Calculated properties

K4LiPa3Te8 (R-3m); r2SCAN+rVV10; theoretical Eg (insulating spin channel): 2.04 eV
trigonal NaPuBe2H8 (P-3); r²SCAN; theoretical Eg (insulating spin channel): 4.52 eV
rhombohedral Ag7InF12 (R-3); r²SCAN; theoretical Eg (insulating spin channel): 1.56 eV
rhombohedral Rb4NaCe3Se8 (R-3m); r2SCAN+rVV10; theoretical Eg (insulating spin channel): 1.50 eV
rhombohedral Co3TeO8 (R-3m); r2SCAN+U; theoretical Eg (insulating spin channel): 2.59 eV
La2CuPuS5 (Cmc21); r²SCAN; theoretical Eg (insulating spin channel): 0.20 eV
trigonal RbMg(SO4)2 (P-3); r²SCAN; theoretical Eg (insulating spin channel): 7.05 eV
triclinic BaCuRuO5 (P-1); r²SCAN; theoretical Eg (insulating spin channel): 0.52 eV